Calculations on AlYO₃ in R-3c with r²SCAN (remark: doubtful: it includes the strain energy of another functional's geometry) yield a relative energy E_rel (reference: Pm-3m structure) of -93.17 meV atom⁻¹.

With PBEsol, we obtain for ThPtPb in P-62m a D(E) averaged from about 0.2 eV below to about 0.2 eV above E_F of 0.703 states/eV per atom.

With PBE, we obtain for RuCoSi4 in R-3m (at 6 GPa) a relative change in volume ΔV/V_0 of -3.198 %.

Calculations on SnNiCuAu in Pmn2₁ with PBE yield a longest Au bond length in the first coordination shell of 2.966 Å.